Calculated properties

r2SCAN on HSE06 geometries predicts that a missing oxygen atom paired with hydrogen at an interstitial site in monoclinic ZrO$_{2}$ (space group P2$_{1}$/c) (charge -2, spin 1/2, on the O site with 4 Zr at a mean 2.21 Å, about C1 symmetry, nucleus: Zr with 1 H at 2.07 Å and 6 O at 2.07 to 2.31 Å, 3.27 Å from the atom with the most spin) (remark: not checked against measurements) has an e²qQ/h (⁹¹Zr) of 25.3 MHz.
r2SCAN on HSE06 geometries gives a missing zirconium atom in ordered Hf$_{0.5}$Zr$_{0.5}$O$_{2}$ (space group Pc) (polar orthorhombic phase, Hf and Zr in alternate (001) planes, charge -3, spin 1/2, about C1 symmetry, nucleus: Zr with 7 O at 2.01 to 2.28 Å, 2.13 Å from the atom with the most spin) (remark: this charge is never the stable one) an e²qQ/h (⁹¹Zr) of 28.8 MHz and a spin density integrated over the atom's Voronoi cell of -0.013 electrons.